Within detailed balance with unit sticking on r2SCAN+rVV10//rev-vdW-DF2, adsorbed CO2 on Mo(321) (remark: the same calculation in rev-vdW-DF2 missed its lab check on binding energies) is found to have a log10(k_des/s⁻¹) at 200 °C of -8.4, a log10(k_des/s⁻¹) at 300 °C of -4.1 and a log10(k_des/s⁻¹) at 400 °C of -1.1.

Within detailed balance with unit sticking on RPBE//rev-vdW-DF2, adsorbed RuOF3 on Ru(0001) (remark: the same calculation in rev-vdW-DF2 missed its lab check on binding energies) is found to have a log10(k_des/s⁻¹) at 200 °C of -13.4, a log10(k_des/s⁻¹) at 300 °C of -7.8 and a log10(k_des/s⁻¹) at 400 °C of -3.9.

Within detailed balance with unit sticking on rev-vdW-DF2, CH3CCH adsorbed on Al/Rh-terminated RhAl(110) (remark: this method missed its lab check on binding energies) is found to have a log10(k_des/s⁻¹) at 200 °C of -6.6, a log10(k_des/s⁻¹) at 300 °C of -2.4 and a log10(k_des/s⁻¹) at 400 °C of 0.5.

adsorbed AlH2Cl on W(110) was studied in detailed balance with unit sticking on rev-vdW-DF2 (remark: this method missed its lab check on binding energies; some starts fell apart, so it may be short-lived), where its log10(k_des/s⁻¹) at 200 °C equals -18.6, its log10(k_des/s⁻¹) at 300 °C equals -12.5 and its log10(k_des/s⁻¹) at 400 °C equals -8.2.

adsorbed N2H4 on Rh(111) was studied in detailed balance with unit sticking on rev-vdW-DF2 (remark: this method missed its lab check on binding energies), where its log10(k_des/s⁻¹) at 200 °C equals 1.1, its log10(k_des/s⁻¹) at 300 °C equals 3.8 and its log10(k_des/s⁻¹) at 400 °C equals 5.7.

Within detailed balance with unit sticking on rev-vdW-DF2, SiH3OC(CH3)(CHC(CH3)(O))/Ir(111) (remark: this method missed its lab check on binding energies; a lower, chelated state may have been missed) is found to have a log10(k_des/s⁻¹) at 200 °C of 2.6, a log10(k_des/s⁻¹) at 300 °C of 5.4 and a log10(k_des/s⁻¹) at 400 °C of 7.3.

Within detailed balance with unit sticking on optB88-vdW//rev-vdW-DF2, surface-bound Cl atom on Al-terminated RuAl(100) (remark: the same calculation in rev-vdW-DF2 missed its lab check on binding energies) is found to have a log10(k_des/s⁻¹) at 200 °C of -30.9, a log10(k_des/s⁻¹) at 300 °C of -23.1 and a log10(k_des/s⁻¹) at 400 °C of -17.6.

the CO–TiSi2(131) adsorption system (Strukturbericht C54 substrate, Si/Ti termination, Miller indices in the a < b < c setting) was studied in detailed balance with unit sticking on r2SCAN+rVV10//rev-vdW-DF2 (remark: the same calculation in rev-vdW-DF2 missed its lab check on binding energies), where its log10(k_des/s⁻¹) at 200 °C equals -3.4, its log10(k_des/s⁻¹) at 300 °C equals 0.0 and its log10(k_des/s⁻¹) at 400 °C equals 2.5.

Within detailed balance with unit sticking on r2SCAN+rVV10//rev-vdW-DF2, Ni(CO)4 adsorbed on Ni/Si-terminated NiSi(111) (remark: the same calculation in rev-vdW-DF2 missed its lab check on binding energies; some starts fell apart, so it may be short-lived) is found to have a log10(k_des/s⁻¹) at 200 °C of 3.2, a log10(k_des/s⁻¹) at 300 °C of 5.8 and a log10(k_des/s⁻¹) at 400 °C of 7.6.

Within detailed balance with unit sticking on rev-vdW-DF2, CH3F on (110)-oriented tetragonal MoSi2 with a mixed Mo/Si terminating layer (remark: this method missed its lab check on binding energies) is found to have a log10(k_des/s⁻¹) at 200 °C of 11.1, a log10(k_des/s⁻¹) at 300 °C of 11.7 and a log10(k_des/s⁻¹) at 400 °C of 12.0.

AlH2(CH3) surface species on an Al3Ti(110) slab with aluminum termination was studied in detailed balance with unit sticking on r2SCAN+rVV10//rev-vdW-DF2 (remark: the same calculation in rev-vdW-DF2 missed its lab check on binding energies), where its log10(k_des/s⁻¹) at 200 °C equals -5.3, its log10(k_des/s⁻¹) at 300 °C equals -1.3 and its log10(k_des/s⁻¹) at 400 °C equals 1.4.

HCl surface species on a Mo3Si(110) slab with silicon termination was studied in detailed balance with unit sticking on optB88-vdW//rev-vdW-DF2 (remark: the same calculation in rev-vdW-DF2 missed its lab check on binding energies), where its log10(k_des/s⁻¹) at 200 °C equals 11.5, its log10(k_des/s⁻¹) at 300 °C equals 11.9 and its log10(k_des/s⁻¹) at 400 °C equals 12.2.

Al(C2H5)2F adsorbed on the Al/Co-terminated CoAl(110) surface was studied in detailed balance with unit sticking on r2SCAN+rVV10//rev-vdW-DF2 (remark: the same calculation in rev-vdW-DF2 missed its lab check on binding energies; some starts fell apart, so it may be short-lived; the slab's lower magnetic state isn't used), where its log10(k_des/s⁻¹) at 200 °C equals -2.8, its log10(k_des/s⁻¹) at 300 °C equals 1.0 and its log10(k_des/s⁻¹) at 400 °C equals 3.6.

NO adsorbed on Si-terminated PtSi(011) (axes b < a < c) was studied in detailed balance with unit sticking on optB88-vdW//rev-vdW-DF2 (remark: the same calculation in rev-vdW-DF2 missed its lab check on binding energies), where its log10(k_des/s⁻¹) at 200 °C equals 2.4, its log10(k_des/s⁻¹) at 300 °C equals 4.9 and its log10(k_des/s⁻¹) at 400 °C equals 6.6.

Within detailed balance with unit sticking on r2SCAN+rVV10//rev-vdW-DF2, BH2N(C(CH3)(NCH3))(CH3) adsorbed at the (111) facet of Cu (remark: the same calculation in rev-vdW-DF2 missed its lab check on binding energies) is found to have a log10(k_des/s⁻¹) at 200 °C of 1.1, a log10(k_des/s⁻¹) at 300 °C of 4.3 and a log10(k_des/s⁻¹) at 400 °C of 6.4.

Within detailed balance with unit sticking on optB88-vdW//rev-vdW-DF2, C2H2 adsorbed on Ni-terminated δ-Ni2Si(100) (axes b < a < c) (remark: the same calculation in rev-vdW-DF2 missed its lab check on binding energies) is found to have a log10(k_des/s⁻¹) at 200 °C of -3.1, a log10(k_des/s⁻¹) at 300 °C of 0.4 and a log10(k_des/s⁻¹) at 400 °C of 2.9.

Within detailed balance with unit sticking on r2SCAN+rVV10//rev-vdW-DF2, HCN adsorbed on Co/Si-terminated CoSi2(110) (remark: the same calculation in rev-vdW-DF2 missed its lab check on binding energies) is found to have a log10(k_des/s⁻¹) at 200 °C of -0.9, a log10(k_des/s⁻¹) at 300 °C of 2.2 and a log10(k_des/s⁻¹) at 400 °C of 4.4.